Simulation summary

crystal & symmetry & system & functional & remark & result \\
\hline
W2Ru5Co & Amm2 & - & r2SCAN & - & lattice parameter a 4.292 Å; lattice parameter b 5.423 Å; c lattice constant 9.373 Å \\
(100)-oriented Mg$_3$WRh$_4$ surface & I4/mmm & 6.5 Å film & MACE-MPA-0 (machine-learned potential) & - & E$_{surf}$ 1.58 J m⁻² \\
(100)-oriented HfCoSi surface & I4/mmm & 9.2 Å film & r²SCAN+rVV10 & - & electronic DOS in a window of about ±0.2 eV centered on the Fermi energy 0.691 states/eV per atom \\
Ba2CuGeSi2 & Fmmm & neutral Ge vacancy, 24-atom cell, from the pure elements & r2SCAN & - & formation enthalpy 2.30 eV \\
Ag$_2$SnSTe$_2$ & Cm & bismuth substitutional on tellurium, 1 in 12 & PBEsol & - & lattice parameter a 7.453 Å; lattice parameter b 13.21 Å; c lattice constant 7.091 Å; mean distance between the dopant and its 4 nearest neighbours 2.824 Å; change in average atomic volume -0.016 % \\
SrMoNiP$_2$ & I-4m2 & neutral carbon interstitial defect, 25-atom cell, from the pure elements & HSE06 & doubtful: it includes the strain energy of another functional's geometry & formation enthalpy 1.20 eV \\
(010)-oriented Sc$_2$Ag$_2$SnS$_6$ surface & C2/m & 5.6 Å film & PBEsol & - & EA 4.07 eV \\
orthorhombic CaZrO$_3$ & Pnma & silicon substitutional on oxygen (3-fold site), 1 in 24 & HSE06 & - & calculated widest band gap in the vicinity of the Fermi level 2.276 eV; calculated highest occupied to lowest unoccupied eigenvalue gap 1.404 eV; net spin magnetisation per cell 2 Bohr magnetons \\
Co2NiAl3 & P4/mmm & - & r²SCAN+rVV10 & - & E$_{form}$ -0.57 eV/atom \\
4H-SiC & - & germanium substitutional on silicon (site 2 of 2), 1 in 16 & MACE-MPA-0 (machine-learned potential) & - & substitutional energy 1.38 eV \\
La$_2$AuCu$_2$ & P4/mbm & - & r2SCAN & - & electronic DOS in a window of about ±0.4 eV centered on the Fermi energy 0.722 states/eV per atom \\
Mn$_2$InTaO$_6$ & R3 & lead substitutional on indium, 1 in 4 & PBEsol & - & net spin magnetisation per cell 1 Bohr magnetons; largest local magnetic moment (spin contribution) 4.140 Bohr magnetons \\